First-principles data

GGA-PBEsol gives TeSe (P4/mmm) (remark: doubtful) a mixing energy relative to Te and Se in the Cmmm structure of -3.554 meV atom⁻¹.